Computed values

single Pd atom adsorbed on monolayer 1T-SnS2, adsorbed without reacting with the surface by PBEsol (remark: the same calculation in r2SCAN+rVV10 missed its lab check) -> binding energy against the free atom (positive if bound) 3.88 eV